According to transition-state theory on rev-vdW-DF2//r²SCAN+rVV10, the reaction Ru(chd)(CO)3 → Ru(chd)(CO)2* + CO* (Ru(chd)(CO)3 = tricarbonyl(1,3-cyclohexadiene)ruthenium) at a full inhibitor layer of butanal (bound by butanal → C4H7O* + ½ H2; 5.6 per nm²), less one molecule per cell, on bare TiN(100) surface (1.78 nm² cell, gas at 10 Pa) (remark: not checked against measurements; its electronic state is in doubt; the product can fall back, so it assumes a further step that takes 1 s; with estimated vibrations) has a log10 of the net rate per site in s⁻¹, ignoring competing reactions (150 °C) of -28.9, a log10 of the net rate per site in s⁻¹, ignoring competing reactions (250 °C) of -26.3 and a log10 of the net rate per site in s⁻¹, ignoring competing reactions (350 °C) of -24.5.
At the r²SCAN+rVV10 level, polar orthorhombic (space group No. 29) HfO<sub>2</sub> with Sn on 3.12% of cation sites and uncompensated V_O on 1.56% of the O sublattice (stress-free, one quasi-random Hf31SnO63 cell, lowest unconstrained path found for polarization reversal in 32 formula units) (remark: the saddle is unconfirmed) shows a volume per cation site (at the transition state) of 32.86 Å³ and a theoretical band gap (at the transition state) of 3.19 eV.
According to B3LYP-D4/C-PCM, the sixth transition state in the aqueous cleavage of the Si-N bond of Si(NH2)3-N(SiH3)2 (a cluster model of silicon nitride) by HF with H3O⁺ (3 further explicit waters, etchant at 1 mol/L, its parts already together, associative path; at this point: Si-N breaks) has a Si-N distance (bond to the leaving group) of 2.469 Å and a magnitude of the imaginary frequency of 116 cm-1.
According to B2GP-PLYP-D3(BJ)//ωB97X-D3(BJ), electron-impact dissociative attachment of WCl<sub>3</sub>Br<sub>2</sub> gas forming WCl<sub>2</sub>Br<sub>2</sub> and Cl⁻ (remark: not checked against measurements) has a thermochemical threshold energy at 0 K of -0.66 eV.
At the scalar-relativistic r²SCAN level, an isolated neutral S–Pt atom pair (lowest electronic state found) shows a highest occupied orbital energy (0.3 Å apart) of -4.90 eV, a highest occupied orbital energy (0.35 Å apart) of -6.66 eV, a highest occupied orbital energy (0.4 Å apart) of -6.63 eV, a highest occupied orbital energy (0.45 Å apart) of -6.82 eV, a highest occupied orbital energy (0.5 Å apart) of -7.21 eV and a highest occupied orbital energy (0.6 Å apart) of -7.33 eV.
At the HSE06 on r²SCAN geometries level, a Ga atom (with a share of the trapped electrons; neighbours O at 1.88, 1.89 and 1.91 Å; nearest metal In at 2.79 Å; 3.29 Å from the defect) at interstitial H (charge -1; as a hydroxyl; nearest metals Ga at 2.6 Å, Zn at 2.6 Å, Zn at 2.8 Å, In at 2.9 Å and In at 3.1 Å) in amorphous InGaZnO4 (remark: such values missed their lab check; a learned potential made the glass; metals trap two of the electrons, and in HSE06 such forms are almost never as stable as charge +1) shows a quadrupole coupling C_Q of ⁷¹Ga of -18.3 MHz and a field-gradient asymmetry η of 0.69.
At the ωB97M-V/SMD//B3LYP-D4 level, the aqueous cleavage of the Ga-N bond of Ga(OH)2(H2O)-NHGa(OH)2(H2O) (a cluster model of GaN) by H2O2 (keeping its O-O bond) (3 further explicit waters, etchant at 1 mol/L, a path on which the metal first binds the new group) (remark: this method missed its lab check; includes the metal's uptake of water; the metal may hold too few waters; forms with a further bridge, which can be much lower, were left out) shows an electronic energy of the reactant complex relative to the separated reactants of -76.9 kJ/mol, an electronic energy of the first transition state relative to the separated reactants (Ga-O forms and H transfer) of -30.6 kJ/mol, an electronic energy of the intermediate relative to the separated reactants (with the bond whole and a new group other than water on the metal) of -71.1 kJ/mol, an electronic energy of the second transition state relative to the separated reactants (Ga-N breaks) of -4.7 kJ/mol and an electronic energy of the product complex relative to the separated reactants of -76.7 kJ/mol.
At the RPBE level, Si-site Al at the commensurate tetragonal WSi<sub>2</sub>(110)/TiN(111) heterointerface, Ti-terminated on the TiN side (one solute atom per 0.71 nm², matched at 4:9 surface cells, rotated by 0.2°, TiN strained by 1.2% and 0.4%) (remark: the same calculation in r2SCAN missed its lab check; an idealized interface, with no sites tried inside the TiN; the conductor would break within itself first) shows a Rice-Wang change in the work of separation per solute atom (negative if embrittling) (solute on the TiN fracture surface) of 1.16 eV.
At the ωB97M-V/C-PCM//B3LYP-D4 level, HF<sub>2</sub>⁻-induced splitting of Ga(OH)<sub>2</sub>(H<sub>2</sub>O)-PH<sub>2</sub> (GaP model cluster) at its Ga–P bond under aqueous conditions (3 further explicit waters, etchant at 1 mol/L, a path on which the metal first binds the new group) (remark: this method missed its lab check; the metal has fewer neighbors than in many solids, so may react far more easily than its film; the metal may hold too few waters; ωB97M-V's barriers on metals are below measured ones) shows a Gibbs energy barrier at 25 °C (largest rise from the reactants or any minimum reached first, even off the path) of 85.6 kJ/mol and a log10 of the Eyring rate per bond in s⁻¹ (25 °C, 1 mol/L of etchant) of -2.2.
At the HSE06 level, oxygen vacancy (V_O) in amorphous indium gallium zinc oxide with In:Ga:Zn = 2:1:3 (162-atom sample no. 2) (remark: a learned potential made the glass; not checked against measurements; the RPA puts such levels lower in energy) shows a transition level below conduction band (+2/0, between each charge's most stable site) of -0.39 eV.
According to r²SCAN, zb-AlN:B with B on 25% of cation sites (stress-free, one quasi-random Al36B12N48 cell) (remark: not checked against measurements) has a lattice constant a of 4.195 Å.
At the ωB97M-V//r²SCAN+rVV10 level, the reaction O-H* + Ru(C6H6)(chd) → O-Ru(C6H6)(chd·H)* (Ru(C6H6)(chd) = (benzene)(1,3-cyclohexadiene)ruthenium) on amorphous Al<sub>2</sub>O<sub>3</sub> with 7.2 OH/nm² (1.11 nm² cell) (remark: r2SCAN+rVV10 missed its lab check on barriers; a lower path may exist; one patch of a glass that a learned potential made; other bonds change too; the slab has a lower form) shows a transition-state energy (relative to the separated reactants) of -0.22 eV.